Calculated properties

C15 CaIr$_2$ in Fd$\bar{3}$m, #227; optB88-vdW; electronic density of states near the Fermi level (within about 0.4 eV): 0.879 states/eV per atom